Calculated properties

formula	case	theory	remark	Arrhenius desorption activation energy of the intact molecule at 250 °C [eV]	log10(k_des/s⁻¹) for molecular desorption at 150 °C	log10(k_des/s⁻¹) for molecular desorption at 250 °C	log10(k_des/s⁻¹) for molecular desorption at 350 °C
amorphous SiO₂ with a methylated surface, used as a model of SiOCH, having 2.8 Si-CH₃ and 1.4 OH per square nanometer	RuO4 adsorbed on a full inhibitor layer of HCOOH (bound by HCOOH + OH* → CHO2* + H2O; 1.4 per nm²), supercell area of 1.45 nm²	transition-state theory on optB88-vdW//r²SCAN+rVV10	not checked against measurements; one patch of a glass that a learned potential made; the slab may have a lower form; with estimated vibrations	0.51	9.3	10.5	11.3